tetragonal Y2Pt3AuGe4 [No. 115] | DFT (r2SCAN) | interband ε2 (0.5 eV): 39 | interband ε2 (0.75 eV): 26 | interband ε2 (1 eV): 24 | interband ε2 (1.25 eV): 21 | interband ε2 (1.5 eV): 17 | interband ε2 (2 eV): 12
hexagonal La3Mg2Pd3 [No. 193] | DFT (r2SCAN) | interband ε2 (0.5 eV): 91 | interband ε2 (0.75 eV): 61 | interband ε2 (1 eV): 37 | interband ε2 (1.25 eV): 27 | interband ε2 (1.5 eV): 20 | interband ε2 (2 eV): 15